Relaxed structures from a DFT study of interstitial F at the Si core of the basal 90° Shockley partial in SiC (P63mc)

They can include metastable forms and reference structures, such as a clean host or a free molecule. Learned potentials proposed many of the starting structures, and made any amorphous part.

The defect in the dipole's cell (C448FSi448, charge -1), relaxed in r2SCAN:
897
Lattice="19.5527 -20.1928 -1.5565 17.7566 20.1928 1.5522 0 0 12.3107" pbc="T T T"
Si 8.971 -2.385 -0.184
C 8.886 -5.502 -0.064
C 17.596 -17.955 -0.029
Si 19.381 -17.337 -0.02
C 19.466 -15.443 -0.018
Si 15.966 -14.764 -0.024
Si 21.251 -14.822 -0.016
C 15.986 -12.88 -0.019
C 21.288 -12.92 -0.015
Si 14.216 -12.26 -0.019
Si 19.517 -12.284 -0.015
Si 24.855 -12.31 -0.019
C 14.208 -10.388 -0.016
C 19.52 -10.393 -0.011
C 24.863 -10.401 -0.012
Si 12.43 -9.784 -0.017
Si 17.743 -9.76 -0.012
Si 23.08 -9.76 -0.01
Si 28.432 -9.754 -0.013
C 12.409 -7.91 -0.02
C 17.716 -7.869 -0.008
C 23.064 -7.855 -0.003
C 28.436 -7.827 -0.004
Si 8.88 -7.352 -0.036
Si 14.168 -7.277 -0.012
Si 19.485 -7.24 -0.005
Si 24.845 -7.21 -0.002
Si 30.225 -7.183 -0.009
C 14.125 -5.401 -0.006
C 19.427 -5.352 0.002
C 24.804 -5.313 0.006
C 30.242 -5.262 -0.009
Si 10.641 -4.884 -0.018
Si 5.406 -4.813 -0.024
Si 15.869 -4.745 0
Si 21.192 -4.71 0.004
Si 32.067 -4.667 -0.013
Si 26.589 -4.642 0.017
C 10.65 -3.053 -0.007
C 5.489 -2.926 -0.021
C 15.768 -2.854 0.011
C 21.074 -2.817 0.009
C 26.48 -2.753 0.05
C 32.152 -2.769 -0.023
Si 13.985 -2.251 0.009
Si 3.788 -2.238 0.006
Si 19.261 -2.2 0.011
Si 24.636 -2.144 0.025
Si 30.341 -2.054 -0.041
F 28.517 -1.074 -0.038
C 13.783 -0.363 0.034
C 19.056 -0.315 0.016
C 24.351 -0.263 0.042
C 36.022 -0.297 -0.024
Si 17.244 0.312 0.023
Si 22.557 0.342 0.031
C 4.057 -0.345 0.064
Si 5.933 0.244 0.118
Si 11.991 0.232 0.074
Si 27.766 0.514 0.261
Si 9.406 0.207 1.202
Si 29.972 0.608 1.344
C 8.07 -3.027 1.362
C 8.971 2.098 1.413
C 20.24 -17.977 1.523
C 22.126 -15.465 1.525
C 16.818 -15.421 1.515
Si 23.925 -14.85 1.52
Si 18.593 -14.803 1.52
C 13.333 -12.866 1.519
C 18.629 -12.907 1.523
C 23.956 -12.94 1.521
Si 16.864 -12.271 1.523
Si 22.181 -12.296 1.525
C 11.55 -10.403 1.522
C 16.862 -10.389 1.527
C 22.188 -10.399 1.529
C 27.539 -10.408 1.524
Si 9.772 -9.806 1.52
Si 15.085 -9.768 1.525
Si 20.407 -9.762 1.529
Si 25.758 -9.756 1.528
C 9.762 -7.94 1.509
C 15.06 -7.886 1.526
C 20.383 -7.864 1.534
C 25.752 -7.839 1.536
Si 11.527 -7.321 1.525
Si 16.821 -7.252 1.532
Si 22.159 -7.232 1.537
Si 27.538 -7.182 1.539
C 6.254 -5.457 1.513
C 11.505 -5.46 1.53
C 16.766 -5.368 1.538
C 22.103 -5.34 1.544
Si 8.026 -4.877 1.456
Si 13.238 -4.783 1.532
Si 18.52 -4.725 1.542
Si 23.878 -4.691 1.547
Si 29.335 -4.603 1.542
C 2.888 -2.871 1.536
C 13.164 -2.892 1.547
C 18.405 -2.833 1.549
Si 6.371 -2.358 1.524
Si 11.393 -2.308 1.529
Si 33.106 -2.157 1.507
C 1.349 -0.315 1.54
C 33.386 -0.266 1.477
Si 35.174 0.344 1.509
C 3.36 2.195 1.544
C 30.169 2.446 1.517
Si 5.186 2.798 1.541
Si 10.755 2.761 1.517
Si 31.918 2.963 1.513
C 5.254 4.698 1.533
C 10.691 4.663 1.533
C 16.071 4.714 1.548
C 31.961 4.837 1.524
Si 7.06 5.31 1.508
Si 12.473 5.32 1.543
Si 17.844 5.355 1.55
Si 28.435 5.469 1.533
C 7.08 7.23 1.527
C 12.446 7.231 1.543
C 17.8 7.251 1.547
C 23.124 7.271 1.548
C 28.429 7.334 1.534
Si 10.656 7.86 1.539
Si 16.015 7.873 1.546
Si 21.348 7.88 1.547
Si 26.654 7.915 1.542
C 10.657 9.777 1.543
C 16.007 9.768 1.544
C 21.331 9.761 1.543
C 26.644 9.778 1.535
Si 14.228 10.41 1.544
Si 19.559 10.394 1.543
Si 24.867 10.381 1.539
C 24.864 12.25 1.533
C 14.248 12.316 1.546
C 19.571 12.286 1.542
Si 16.036 12.935 1.544
Si 21.346 12.897 1.54
C 16.091 14.828 1.544
C 21.387 14.78 1.54
Si 17.887 15.453 1.544
C 18.004 17.349 1.548
Si 16.253 18 1.541
C 27.524 -5.267 1.554
C 23.754 -2.796 1.56
C 29.344 -2.688 1.559
Si 16.606 -2.214 1.552
Si 21.929 -2.185 1.555
Si 27.363 -2.085 1.609
C 11.154 -0.418 1.595
C 16.39 -0.329 1.569
C 21.695 -0.302 1.557
Si 3.155 0.303 1.561
Si 14.571 0.288 1.59
Si 19.899 0.324 1.555
Si 25.167 0.371 1.615
C 14.385 2.181 1.556
C 19.734 2.217 1.555
C 24.99 2.268 1.575
Si 16.159 2.823 1.554
Si 21.484 2.855 1.558
Si 26.704 2.963 1.582
C 21.405 4.742 1.554
C 26.679 4.833 1.56
Si 23.161 5.387 1.556
C 6.746 -0.522 1.755
C 26.938 -0.222 1.774
C 8.277 -0.526 2.47
Si 8.806 -2.356 2.905
C 30.759 -0.2 2.9
C 17.58 -17.958 3.049
Si 8.88 -7.34 3.044
C 8.875 -5.479 3.019
Si 10.614 -4.829 3.05
Si 30.352 -2.071 3.028
Si 32.534 0.379 2.993
C 32.723 2.274 3.049
Si 7.945 2.721 2.971
C 7.958 4.643 3.026
Si 19.371 -17.339 3.058
C 19.459 -15.446 3.059
Si 15.952 -14.78 3.054
Si 21.246 -14.822 3.062
C 15.979 -12.893 3.059
C 21.285 -12.921 3.063
Si 14.212 -12.269 3.061
Si 19.514 -12.286 3.064
Si 24.857 -12.312 3.059
C 14.208 -10.396 3.064
C 19.519 -10.395 3.068
C 24.865 -10.402 3.067
Si 12.432 -9.79 3.06
Si 17.742 -9.762 3.067
Si 23.08 -9.761 3.069
Si 28.431 -9.755 3.066
C 12.416 -7.921 3.058
C 17.714 -7.871 3.071
C 23.064 -7.856 3.075
C 28.435 -7.829 3.076
Si 14.17 -7.278 3.064
Si 19.483 -7.242 3.074
Si 24.845 -7.211 3.077
Si 30.225 -7.189 3.072
C 14.128 -5.401 3.067
C 19.424 -5.353 3.081
C 24.801 -5.313 3.088
C 30.242 -5.272 3.076
Si 5.407 -4.819 3.062
Si 15.869 -4.742 3.077
Si 21.189 -4.713 3.085
Si 32.065 -4.674 3.063
Si 26.585 -4.648 3.102
C 5.495 -2.941 3.07
C 10.572 -2.934 3.058
C 15.765 -2.849 3.087
C 21.066 -2.82 3.094
C 26.476 -2.754 3.143
C 32.147 -2.773 3.055
Si 3.784 -2.248 3.075
Si 13.976 -2.244 3.091
Si 19.256 -2.199 3.091
Si 24.617 -2.154 3.108
C 13.698 -0.362 3.146
C 3.976 -0.349 3.103
C 19.043 -0.315 3.089
C 24.297 -0.279 3.117
C 36.009 -0.296 3.06
Si 5.768 0.241 3.142
Si 0.508 0.324 3.083
Si 17.247 0.312 3.097
Si 22.516 0.341 3.103
C 6.073 2.132 3.064
C 11.665 2.123 3.089
C 17.074 2.206 3.091
C 22.367 2.235 3.098
C 27.555 2.395 3.133
Si 2.493 2.832 3.086
Si 13.457 2.786 3.094
Si 18.832 2.841 3.091
Si 24.107 2.883 3.104
Si 34.495 2.879 3.059
Si 29.296 3.025 3.061
C 13.38 4.684 3.084
C 18.746 4.729 3.088
C 24.047 4.769 3.096
C 29.311 4.876 3.069
Si 9.762 5.283 3.066
Si 15.161 5.338 3.087
Si 20.508 5.368 3.089
Si 25.796 5.429 3.096
Si 31.082 5.453 3.064
C 9.76 7.211 3.076
C 15.124 7.242 3.085
C 20.466 7.258 3.085
C 25.775 7.303 3.084
Si 7.98 7.866 3.07
Si 13.335 7.866 3.083
Si 18.687 7.877 3.085
Si 24 7.895 3.084
Si 29.314 7.925 3.075
C 13.331 9.773 3.083
C 18.673 9.765 3.082
C 23.985 9.765 3.078
Si 11.551 10.429 3.082
Si 16.899 10.402 3.082
Si 22.213 10.386 3.081
C 16.917 12.3 3.082
C 22.216 12.268 3.078
C 11.564 12.352 3.086
Si 18.698 12.919 3.081
Si 23.988 12.867 3.072
Si 13.36 12.964 3.083
C 18.751 14.809 3.082
C 13.402 14.863 3.082
Si 20.536 15.427 3.081
Si 15.213 15.476 3.081
C 15.324 17.374 3.079
Si 18.91 17.981 3.087
Si 11.821 0.223 3.19
Si 27.719 0.542 3.357
Si 8.34 0.215 4.292
Si 29.903 0.522 4.374
C 8.056 -3.006 4.495
C 8.799 2.083 4.502
C 20.237 -17.977 4.594
C 22.125 -15.464 4.598
C 16.808 -15.43 4.593
Si 18.587 -14.808 4.598
Si 23.924 -14.849 4.594
C 13.326 -12.884 4.598
C 18.626 -12.911 4.601
C 23.956 -12.939 4.597
Si 16.859 -12.278 4.6
Si 22.18 -12.296 4.602
C 11.551 -10.405 4.599
C 16.86 -10.393 4.604
C 22.189 -10.397 4.607
C 27.538 -10.41 4.601
Si 9.773 -9.808 4.595
Si 15.085 -9.769 4.602
Si 20.407 -9.762 4.607
Si 25.759 -9.755 4.607
C 9.764 -7.943 4.582
C 15.059 -7.885 4.604
C 20.384 -7.863 4.612
C 25.754 -7.836 4.615
Si 11.526 -7.319 4.588
Si 16.82 -7.252 4.609
Si 22.16 -7.229 4.615
Si 27.539 -7.181 4.62
C 6.255 -5.463 4.595
C 11.503 -5.454 4.583
C 16.764 -5.367 4.616
C 22.106 -5.336 4.625
C 27.523 -5.257 4.637
Si 8.018 -4.868 4.555
Si 13.244 -4.794 4.606
Si 18.519 -4.725 4.621
Si 23.882 -4.685 4.632
Si 29.323 -4.594 4.603
C 2.89 -2.865 4.616
C 13.178 -2.914 4.619
C 18.403 -2.832 4.629
C 29.31 -2.619 4.595
Si 11.412 -2.361 4.629
Si 6.375 -2.299 4.606
Si 16.607 -2.214 4.628
Si 21.923 -2.18 4.638
Si 33.104 -2.162 4.583
C 1.365 -0.316 4.63
C 16.403 -0.328 4.635
C 21.656 -0.3 4.628
C 33.336 -0.268 4.561
Si 14.596 0.29 4.648
Si 19.876 0.324 4.631
Si 35.147 0.343 4.59
C 3.374 2.189 4.628
C 14.4 2.183 4.629
C 19.724 2.219 4.631
C 30.122 2.372 4.585
Si 10.687 2.688 4.601
Si 5.207 2.783 4.624
Si 16.166 2.826 4.629
Si 21.473 2.859 4.631
Si 31.882 2.929 4.588
C 10.659 4.622 4.612
C 5.261 4.687 4.613
C 16.076 4.716 4.626
C 21.4 4.745 4.628
C 26.671 4.83 4.642
C 31.94 4.809 4.602
Si 7.068 5.296 4.588
Si 12.456 5.3 4.62
Si 17.846 5.356 4.627
Si 23.153 5.398 4.624
Si 28.432 5.452 4.618
C 7.083 7.222 4.605
C 12.438 7.219 4.62
C 17.802 7.252 4.624
C 23.121 7.278 4.621
C 28.429 7.322 4.616
Si 10.654 7.86 4.616
Si 16.017 7.873 4.623
Si 21.345 7.883 4.623
Si 26.654 7.912 4.62
C 10.657 9.777 4.619
C 16.007 9.768 4.621
C 21.329 9.762 4.62
C 26.644 9.774 4.612
Si 14.229 10.412 4.62
Si 19.558 10.395 4.621
Si 24.869 10.382 4.615
C 14.248 12.318 4.62
C 19.57 12.286 4.62
C 24.865 12.253 4.61
Si 16.037 12.936 4.62
Si 21.345 12.896 4.618
C 16.091 14.831 4.619
C 21.387 14.778 4.618
Si 17.887 15.454 4.62
C 18.001 17.352 4.624
Si 16.248 18.001 4.616
C 23.762 -2.792 4.653
Si 27.346 -2.065 4.682
C 6.595 -0.402 4.684
Si 3.182 0.298 4.659
Si 25.085 0.365 4.664
C 24.969 2.27 4.653
Si 26.684 2.964 4.665
C 11.025 -0.531 4.84
C 26.865 -0.225 4.831
C 9.482 -0.552 5.514
Si 8.972 -2.384 5.971
C 30.614 -0.209 6.013
C 17.585 -17.96 6.121
Si 19.375 -17.34 6.132
C 19.461 -15.447 6.135
Si 15.945 -14.79 6.132
Si 21.248 -14.823 6.138
C 15.974 -12.899 6.137
C 21.286 -12.921 6.14
Si 14.209 -12.269 6.135
Si 19.515 -12.286 6.14
Si 24.855 -12.31 6.136
C 14.206 -10.394 6.138
C 19.52 -10.395 6.144
C 24.864 -10.4 6.144
Si 12.43 -9.784 6.137
Si 17.742 -9.762 6.142
Si 23.083 -9.757 6.146
Si 28.432 -9.759 6.142
C 12.409 -7.91 6.135
C 17.715 -7.87 6.147
Si 8.88 -7.353 6.118
Si 14.168 -7.277 6.143
Si 30.23 -7.2 6.136
C 8.886 -5.503 6.091
C 14.125 -5.4 6.149
C 30.253 -5.285 6.128
Si 10.641 -4.884 6.137
Si 5.406 -4.813 6.131
Si 32.071 -4.68 6.135
C 10.65 -3.053 6.149
C 5.49 -2.926 6.134
C 32.152 -2.775 6.121
Si 30.355 -2.102 6.104
C 36.007 -0.299 6.123
Si 32.477 0.377 6.082
C 11.692 2.124 6.145
C 32.697 2.263 6.128
Si 7.957 2.725 6.09
Si 34.481 2.871 6.138
C 7.962 4.646 6.125
Si 9.763 5.286 6.146
Si 31.067 5.427 6.145
Si 7.98 7.865 6.147
C 23.07 -7.848 6.153
C 28.439 -7.835 6.151
Si 19.484 -7.24 6.151
Si 24.853 -7.201 6.156
C 19.425 -5.352 6.159
C 24.819 -5.294 6.169
Si 15.869 -4.744 6.155
Si 21.189 -4.71 6.164
Si 26.61 -4.62 6.196
C 15.768 -2.853 6.167
C 21.064 -2.816 6.175
Si 13.986 -2.25 6.165
Si 3.789 -2.238 6.16
Si 19.253 -2.198 6.171
Si 24.625 -2.126 6.202
C 13.785 -0.362 6.191
C 4.059 -0.346 6.219
C 19.04 -0.312 6.179
C 24.214 -0.27 6.166
Si 11.992 0.232 6.23
Si 0.498 0.324 6.151
Si 17.236 0.313 6.182
Si 22.476 0.344 6.168
C 6.104 2.14 6.18
C 17.07 2.206 6.173
C 22.351 2.242 6.17
C 27.517 2.354 6.224
Si 2.489 2.834 6.159
Si 13.469 2.798 6.159
Si 18.831 2.84 6.172
Si 24.076 2.926 6.169
Si 29.27 2.941 6.152
C 13.386 4.691 6.16
C 18.746 4.729 6.168
C 24.035 4.797 6.163
C 29.299 4.82 6.152
Si 15.165 5.341 6.162
Si 20.509 5.368 6.168
Si 25.79 5.438 6.174
C 9.761 7.213 6.153
C 15.126 7.243 6.161
C 20.467 7.259 6.164
C 25.773 7.308 6.162
Si 13.336 7.865 6.158
Si 18.687 7.877 6.163
Si 23.997 7.896 6.161
Si 29.313 7.924 6.151
C 13.333 9.77 6.157
C 18.673 9.765 6.16
C 23.984 9.766 6.155
Si 11.553 10.422 6.157
Si 16.899 10.402 6.16
Si 22.212 10.386 6.158
C 11.569 12.34 6.158
C 16.917 12.301 6.158
C 22.216 12.267 6.156
Si 18.698 12.92 6.158
Si 23.989 12.864 6.151
Si 13.362 12.96 6.158
C 18.751 14.81 6.158
C 13.406 14.86 6.155
Si 20.536 15.43 6.159
Si 15.214 15.475 6.156
C 15.321 17.375 6.153
Si 18.911 17.982 6.165
C 26.547 -2.688 6.262
Si 5.934 0.244 6.274
Si 27.164 0.537 6.535
Si 9.406 0.207 7.358
C 8.07 -3.027 7.517
Si 8.026 -4.877 7.611
C 33.359 -0.273 7.615
Si 29.93 0.396 7.636
Si 25.078 0.529 7.608
C 8.971 2.097 7.568
C 20.242 -17.977 7.673
C 22.127 -15.465 7.678
C 16.817 -15.424 7.669
Si 23.925 -14.85 7.674
Si 18.592 -14.804 7.673
C 13.332 -12.87 7.675
C 18.628 -12.908 7.677
C 23.957 -12.94 7.676
Si 16.862 -12.274 7.675
Si 22.182 -12.295 7.679
C 11.551 -10.401 7.675
C 16.861 -10.391 7.679
C 22.19 -10.395 7.684
C 27.539 -10.41 7.68
Si 9.772 -9.805 7.676
Si 15.085 -9.769 7.677
Si 20.408 -9.76 7.683
Si 25.76 -9.754 7.684
C 9.762 -7.94 7.665
C 15.06 -7.886 7.68
C 20.386 -7.862 7.689
C 25.758 -7.835 7.692
Si 11.527 -7.321 7.68
Si 16.82 -7.252 7.686
Si 22.163 -7.226 7.693
Si 27.546 -7.186 7.695
C 6.254 -5.457 7.669
C 11.505 -5.46 7.685
C 16.765 -5.367 7.693
C 22.109 -5.333 7.701
C 27.55 -5.27 7.708
Si 13.237 -4.783 7.688
Si 18.519 -4.724 7.699
Si 23.884 -4.678 7.708
Si 29.38 -4.654 7.684
C 2.887 -2.871 7.69
C 13.164 -2.892 7.702
C 18.401 -2.831 7.709
C 23.76 -2.786 7.723
C 29.45 -2.759 7.672
Si 6.371 -2.358 7.679
Si 11.393 -2.308 7.684
Si 16.604 -2.214 7.71
Si 21.928 -2.177 7.715
Si 33.113 -2.167 7.662
C 1.35 -0.316 7.689
C 16.39 -0.328 7.731
C 21.68 -0.295 7.723
Si 3.155 0.303 7.713
Si 14.571 0.288 7.748
Si 19.891 0.327 7.72
Si 35.161 0.34 7.653
C 3.36 2.194 7.698
C 14.386 2.181 7.712
C 19.729 2.22 7.712
C 30.094 2.294 7.687
C 24.919 2.387 7.724
Si 5.187 2.797 7.695
Si 10.756 2.76 7.673
Si 16.159 2.824 7.711
Si 21.478 2.86 7.713
Si 31.865 2.899 7.676
C 5.254 4.697 7.688
C 10.692 4.663 7.688
C 16.073 4.714 7.705
C 21.403 4.746 7.71
C 31.928 4.788 7.683
C 26.672 4.851 7.722
Si 7.06 5.309 7.663
Si 12.473 5.32 7.698
Si 17.845 5.355 7.706
Si 23.155 5.399 7.711
Si 28.433 5.461 7.689
C 7.08 7.23 7.682
C 12.446 7.23 7.698
C 17.802 7.251 7.703
C 23.122 7.28 7.703
C 28.43 7.328 7.688
Si 10.657 7.858 7.694
Si 16.016 7.873 7.701
Si 21.346 7.883 7.702
Si 26.654 7.915 7.697
C 10.658 9.774 7.696
C 16.007 9.767 7.699
C 21.329 9.763 7.698
C 26.644 9.778 7.69
Si 14.229 10.408 7.697
Si 19.558 10.395 7.699
Si 24.867 10.38 7.694
C 24.864 12.249 7.689
C 14.249 12.315 7.696
C 19.57 12.287 7.697
Si 16.037 12.935 7.697
Si 21.345 12.897 7.695
C 16.091 14.829 7.695
C 21.387 14.78 7.695
Si 17.886 15.453 7.697
C 18.001 17.349 7.7
Si 16.249 17.999 7.691
Si 27.653 -2.092 7.771
C 11.155 -0.418 7.751
Si 26.674 2.993 7.755
C 6.746 -0.523 7.91
C 28.17 -0.238 7.877
C 8.277 -0.526 8.625
Si 8.806 -2.356 9.06
C 30.833 -0.245 9.121
Si 7.945 2.721 9.126
C 17.596 -17.955 9.199
Si 19.38 -17.336 9.21
C 19.465 -15.443 9.212
Si 15.965 -14.768 9.21
Si 21.249 -14.82 9.215
C 15.986 -12.883 9.215
C 21.287 -12.919 9.217
Si 14.216 -12.262 9.213
Si 19.516 -12.283 9.217
Si 24.857 -12.311 9.213
C 14.209 -10.391 9.216
C 19.52 -10.392 9.221
C 24.866 -10.401 9.221
Si 12.432 -9.788 9.215
Si 17.742 -9.76 9.219
Si 23.084 -9.757 9.223
Si 28.432 -9.758 9.221
C 12.415 -7.92 9.213
C 17.715 -7.869 9.224
C 23.071 -7.848 9.23
C 28.44 -7.835 9.231
Si 8.88 -7.339 9.199
Si 14.17 -7.278 9.218
Si 19.484 -7.24 9.228
Si 24.855 -7.2 9.232
Si 30.234 -7.205 9.226
C 8.875 -5.478 9.174
C 14.128 -5.401 9.223
C 19.426 -5.352 9.236
C 24.824 -5.293 9.238
C 30.264 -5.303 9.228
Si 5.406 -4.819 9.218
Si 10.614 -4.829 9.205
Si 15.868 -4.743 9.232
Si 21.191 -4.709 9.24
Si 32.084 -4.692 9.221
Si 26.617 -4.614 9.239
C 5.495 -2.941 9.225
C 10.572 -2.934 9.214
C 15.764 -2.85 9.244
C 32.192 -2.797 9.214
C 26.56 -2.686 9.242
Si 3.783 -2.248 9.23
Si 13.976 -2.244 9.248
Si 19.258 -2.199 9.248
Si 24.677 -2.117 9.228
Si 30.416 -2.121 9.205
C 36.016 -0.298 9.201
C 24.396 -0.235 9.207
Si 0.511 0.323 9.23
Si 22.564 0.353 9.237
Si 32.577 0.366 9.176
C 6.073 2.132 9.219
C 11.665 2.123 9.245
C 17.077 2.206 9.25
C 32.726 2.265 9.206
Si 2.494 2.832 9.239
Si 34.497 2.877 9.213
Si 29.295 3.012 9.225
C 7.958 4.644 9.181
C 13.381 4.684 9.24
C 18.748 4.729 9.246
C 29.312 4.867 9.221
Si 9.762 5.283 9.222
Si 15.162 5.338 9.243
Si 20.511 5.368 9.249
Si 31.081 5.448 9.223
C 9.761 7.211 9.232
C 15.125 7.241 9.24
C 20.468 7.259 9.243
C 25.773 7.313 9.241
Si 7.98 7.865 9.226
Si 13.336 7.865 9.239
Si 18.688 7.877 9.241
Si 23.997 7.898 9.242
Si 29.315 7.928 9.226
C 13.333 9.77 9.238
C 18.673 9.765 9.238
C 23.983 9.767 9.235
Si 11.553 10.423 9.235
Si 16.898 10.402 9.237
Si 22.211 10.387 9.236
C 11.568 12.342 9.236
C 16.916 12.301 9.236
C 22.215 12.269 9.234
Si 18.697 12.919 9.236
Si 23.988 12.867 9.227
Si 13.363 12.957 9.235
C 18.75 14.809 9.236
C 13.408 14.856 9.231
Si 20.535 15.427 9.236
Si 15.217 15.473 9.234
C 15.328 17.371 9.229
Si 18.909 17.981 9.24
C 21.068 -2.817 9.25
C 13.697 -0.362 9.303
C 3.975 -0.349 9.257
C 19.054 -0.314 9.258
Si 5.767 0.241 9.297
Si 11.82 0.223 9.346
Si 17.252 0.313 9.259
C 22.364 2.243 9.255
C 27.552 2.388 9.29
Si 13.457 2.786 9.251
Si 18.836 2.841 9.251
Si 24.083 2.928 9.274
C 24.039 4.801 9.261
Si 25.792 5.445 9.258
Si 27.885 0.568 9.575
Si 8.34 0.215 10.448
Si 30.033 0.564 10.6
C 16.826 -15.416 10.748
Si 23.924 -14.848 10.749
C 9.763 -7.942 10.738
Si 11.525 -7.319 10.744
C 11.503 -5.454 10.738
Si 8.018 -4.867 10.71
Si 29.345 -4.604 10.749
C 8.056 -3.006 10.651
C 29.371 -2.683 10.704
C 33.406 -0.272 10.716
Si 35.184 0.343 10.742
C 8.799 2.083 10.657
C 30.171 2.424 10.749
Si 7.067 5.296 10.743
C 20.241 -17.974 10.751
C 22.126 -15.462 10.753
Si 18.599 -14.8 10.752
C 13.334 -12.861 10.752
C 18.632 -12.904 10.756
C 23.957 -12.939 10.752
Si 16.867 -12.267 10.754
Si 22.181 -12.295 10.756
C 11.551 -10.4 10.754
C 16.862 -10.386 10.758
C 22.189 -10.396 10.76
C 27.539 -10.409 10.757
Si 9.773 -9.806 10.751
Si 15.086 -9.765 10.757
Si 20.408 -9.76 10.761
Si 25.759 -9.754 10.761
C 15.059 -7.883 10.759
C 20.386 -7.861 10.766
C 25.756 -7.836 10.769
Si 16.82 -7.252 10.764
Si 22.163 -7.226 10.769
Si 27.541 -7.177 10.769
C 6.255 -5.462 10.75
C 16.765 -5.367 10.77
C 22.113 -5.331 10.775
C 27.531 -5.256 10.778
Si 13.244 -4.794 10.762
Si 18.52 -4.725 10.775
Si 23.891 -4.675 10.776
C 2.89 -2.865 10.771
C 13.178 -2.914 10.774
C 18.403 -2.833 10.784
C 23.786 -2.774 10.773
Si 11.412 -2.361 10.784
Si 6.374 -2.299 10.761
Si 16.607 -2.215 10.784
Si 21.947 -2.179 10.781
Si 33.123 -2.163 10.754
Si 27.383 -2.036 10.84
C 6.594 -0.402 10.839
C 1.364 -0.315 10.783
C 16.404 -0.329 10.792
C 21.73 -0.295 10.786
Si 3.182 0.299 10.814
Si 14.596 0.29 10.804
Si 19.914 0.326 10.789
Si 25.157 0.406 10.797
C 3.374 2.189 10.782
C 14.401 2.183 10.785
C 19.735 2.218 10.791
C 24.976 2.295 10.798
Si 10.686 2.688 10.756
Si 5.207 2.783 10.779
Si 16.167 2.826 10.786
Si 21.484 2.855 10.796
Si 26.696 2.971 10.826
Si 31.919 2.957 10.751
C 10.658 4.622 10.768
C 5.261 4.688 10.768
C 16.077 4.716 10.782
C 21.405 4.743 10.79
C 26.677 4.84 10.793
C 31.959 4.831 10.758
Si 12.456 5.3 10.775
Si 17.847 5.356 10.783
Si 23.156 5.398 10.797
Si 28.434 5.47 10.766
C 7.083 7.223 10.76
C 12.438 7.219 10.775
C 17.802 7.252 10.78
C 23.122 7.279 10.785
C 28.43 7.335 10.765
Si 10.655 7.86 10.772
Si 16.017 7.873 10.778
Si 21.346 7.883 10.782
Si 26.653 7.918 10.776
C 10.659 9.776 10.775
C 16.007 9.768 10.777
C 21.329 9.763 10.776
C 26.643 9.779 10.769
Si 14.229 10.411 10.776
Si 19.558 10.395 10.777
Si 24.868 10.383 10.772
C 14.247 12.317 10.776
C 19.569 12.286 10.775
C 24.865 12.255 10.766
Si 16.036 12.936 10.775
Si 21.344 12.897 10.773
C 16.091 14.829 10.774
C 21.386 14.778 10.773
Si 17.887 15.453 10.776
C 18.003 17.351 10.779
Si 16.251 17.999 10.772
C 26.881 -0.176 10.896
C 11.024 -0.531 10.995
C 9.481 -0.552 11.67
C 30.805 -0.176 12.163
Si 32.567 0.392 12.239
Si 7.956 2.725 12.245
Si 0.505 0.326 12.31
C 6.103 2.141 12.336
C 11.692 2.124 12.3
C 17.074 2.205 12.328
C 22.375 2.235 12.335
C 32.742 2.287 12.283
Si 2.492 2.836 12.315
Si 13.469 2.798 12.314
Si 18.835 2.839 12.328
Si 24.113 2.886 12.343
Si 34.509 2.886 12.292
Si 29.305 3.026 12.298
C 7.962 4.646 12.281
C 13.385 4.691 12.315
C 18.747 4.727 12.324
C 24.049 4.772 12.333
C 29.316 4.88 12.297
Si 9.763 5.286 12.301
Si 15.164 5.342 12.317
Si 20.51 5.366 12.325
Si 25.797 5.434 12.331
Si 31.087 5.459 12.298
C 9.761 7.213 12.309
C 15.126 7.243 12.316
C 20.467 7.257 12.32
C 25.775 7.307 12.317
Si 7.98 7.866 12.303
Si 13.336 7.865 12.313
Si 18.687 7.877 12.319
Si 24 7.896 12.32
Si 29.315 7.93 12.306
C 13.333 9.771 12.314
C 18.673 9.765 12.316
C 23.984 9.766 12.312
Si 11.553 10.424 12.317
Si 16.898 10.402 12.316
Si 22.212 10.386 12.314
C 11.568 12.342 12.323
C 16.916 12.301 12.315
C 22.216 12.268 12.311
Si 18.697 12.92 12.314
Si 23.989 12.865 12.306
Si 13.363 12.959 12.319
C 18.751 14.81 12.315
C 13.41 14.856 12.32
Si 20.536 15.43 12.315
Si 15.218 15.473 12.316
C 15.335 17.369 12.314
Si 18.911 17.982 12.321
C 27.565 2.39 12.36
